Within transition-state theory on r2SCAN+rVV10, the reaction O-Ta(NMe2)4* + H2S → O-Ta(NMe2)3(SH)* + HNMe2 (co-reactant's ligand exchange; following O-H* + Ta(NMe2)5 → O-Ta(NMe2)4* + HNMe2; the grafted Ta is bonded to one O of the surface) on (101) face of α-cristobalite (SiO₂) bearing 4.9 single silanols (≡Si–OH) per square nanometre (1.63 nm² supercell) (remark: this method missed its lab check on barriers; a lower path may exist) is found to have a log10 of the reaction rate per free site (s⁻¹) from the gas phase at 1 Torr and 300 °C of 4.7, a log10 of the reaction rate per free site (s⁻¹) from the gas phase at 1 Torr and 400 °C of 4.3, a log10(k/s⁻¹) from the adsorbed state at 100 °C of 10.8, a log10(k/s⁻¹) from the adsorbed state at 200 °C of 10.9, a log10(k/s⁻¹) from the adsorbed state at 300 °C of 11.0 and a log10(k/s⁻¹) from the adsorbed state at 400 °C of 11.0.